Simulation summary

Compound  Space group  Method  Result
SrCu$_3$O$_4$  Pm$\bar{3}$n  DFT-r2SCAN  energy of formation -1.28 eV/atom
GaSiSe  R$\bar{3}$m  DFT-HSE06  calculated band gap 1.56 eV
BiGe$_3$Te$_2$  R$\bar{3}$m  r²SCAN+D4  density 6.42 g/cm³; energy above competing phases 103 meV/atom; states at Fermi level 0.08 per eV per atom
BaLaCrTiO6  F-43m  r²SCAN+U  energy of formation -3.27 eV/atom
Yb$_2$NiGe  Amm2  DFT-PBE  energy of formation -0.49 eV/atom
Mn$_2$GeSe$_4$  P$\bar{4}$2m  DFT-PBE  largest atomic moment 3.92 μB; magnetisation 0.00 T; lead of parallel spins over the best other order -170 meV per magnetic atom
Ti$_2$Nb$_2$Sn  R$\bar{3}$m  DFT-r2SCAN  net moment 0.00 μB/atom
La$_2$ScAlO$_6$  I4/m  DFT-PBE  net moment 0.00 μB/atom